Simulation summary

With r²SCAN-D4//PBE0-D3(BJ), we obtain for the gas-phase reaction SbH2(iPr) → SbH + C3H8 (remark: not checked against measurements; the products need a change of spin) an activation enthalpy at 298 K (one step) of 162.4 kJ/mol.

With HSE, we obtain for wurtzite Al0.75Sc0.25N with Lu on 2.08% of the cation sites (stress-free, one quasi-random Al35Sc12LuN48 cell) (remark: this method missed its lab check) a computed band gap (counting any defect levels) of 4.81 eV.

With PBEsol ΔSCF on r²SCAN+rVV10 geometries, we obtain for a C atom (in C5H13O2Si; bonded to 2 H, C and Si) of the adsorbed product of the step O-H* + Si(nPr)(OMe)3 → O-Si(nPr)(OMe)2* + MeOH on (101) face of alpha-cristobalite SiO$_{2}$ carrying 4.9 hydroxyls per square nanometre as single silanols (coverage 0.61 per nm²) (remark: not checked against measurements; the product may have lower forms) a core-level C 1s binding-energy shift (relative to C bonded to 2 H, C and Si in gaseous Si(nPr)(OMe)3) of 0.39 eV.

With rev-vdW-DF2//r²SCAN+rVV10, we obtain for the reaction H(surface) + HCl(g) → Cl(surface) + H2(g) on Si(111):H (one H per top Si atom) after 2.6 nm⁻² of the H is displaced by Cl (1.15 nm² cell) (remark: r2SCAN+rVV10 missed its lab check on metals) a mean reaction energy (from zero up to this coverage) of -0.88 eV and a mean reaction energy (from 0.9 per nm² up to this coverage) of -0.87 eV.

Calculations on the ionization of the monoanion [TaCl$_{2}$(OH)$_{4}$]⁻ to the dianion [TaOCl$_{2}$(OH)$_{3}$]²⁻ and H⁺ in aqueous media with r²SCAN-D4/SMD//B3LYP-D4 with 12 explicit outer waters (remark: the same calculation in ωB97M-V/SMD missed its lab check; the method's mean absolute error on like measurements is 2.6 log units) yield a pKa at 25 °C of 2.1.

With DD-r²SCAN, we obtain for an interstitial carbon atom (C$_{i}$) in β-Ga$_{2}$O$_{3}$ (net spin 1 μB at charge -1 and 0 μB at charge -2) a mass-weighted displacement ΔQ between the charge states (-1/-2) of 2.08 amu^½ Å and a largest displacement of an atom between the charge states (-1/-2) of 0.14 Å.

With BEEF-vdW on rev-vdW-DF2 geometries, we obtain for an ordered monolayer of the sulfonic acid C12H26O3S (R-SO3H → RSO3* + ½ H2, R = dodecyl) on bare (110)-oriented tungsten surface (remark: not checked against measurements; a small difference, which magnifies errors) a reaction energy per added molecule (on going from 3.54 to 4.04 per nm², negative if favourable) of -3.1 eV and a reaction energy per added molecule (on going from 4.04 to 4.72 per nm², negative if favourable) of -2.8 eV.

Calculations on the dissociation of protonated C$_{2}$H$_{5}$NO$_{2}$ in water (C$_{2}$H$_{6}$NO$_{2}$⁺ ⇌ C$_{2}$H$_{5}$NO$_{2}$ + H⁺) (ligand, in any protonation state: acetohydroxamate) with PBE0-D3(BJ)/SMD//B3LYP-D4 with 12 explicit outer waters (remark: the method's mean absolute error on like measurements is 1.6 log units) yield a pKa at 25 °C of -0.2.

With transition-state theory on RPBE with r²SCAN+rVV10's prefactor, we obtain for a single Ru adatom on clean NiAl(110) (remark: the same calculation in r2SCAN+rVV10 missed its lab check on barriers) a rate per path of hopping in the easiest direction (25 °C) of 9200 s⁻¹, a rate per path of hopping in the easiest direction (100 °C) of 480000 s⁻¹, a rate per path of hopping in the easiest direction (250 °C) of 4.4e+07 s⁻¹ and a rate per path of hopping in the easiest direction (400 °C) of 5.4e+08 s⁻¹.

With HSE, we obtain for Bi on Zn's site in Zn2SnO4 (space group P4122) (on the 4c site with 4 O neighbours at a mean 1.99 Å, with the pure elements as reservoirs) (remark: not converged with the cell's size; not checked against measurements) a formation energy with Fermi level at valence band top (charge +3) of -1.24 eV.

With a collision-limit estimate on CCSD(T)//PBE0-D3(BJ), we obtain for the gas-phase reaction ZrCl3(OPh) → ZrCl3 + OPh (remark: not checked against measurements) a log10 of an upper bound on the high-pressure rate constant in s⁻¹ (200 °C) of -27.5, a log10 of an upper bound on the high-pressure rate constant in s⁻¹ (300 °C) of -19.5 and a log10 of an upper bound on the high-pressure rate constant in s⁻¹ (400 °C) of -13.9.

Calculations on V_P at the (111) CTB (coherent twin boundary) in InP (space group F-43m) (a rotation twin, charge +1) with PBEsol on rescaled r²SCAN geometries (VASP) (remark: not checked against measurements; uncertain by about 0.005 eV from the potential step across the fault) yield a segregation energy (on the site nearest the fault plane, negative if bound, from the side of the polar fault on which the guest's energy is lower) of -0.027 eV.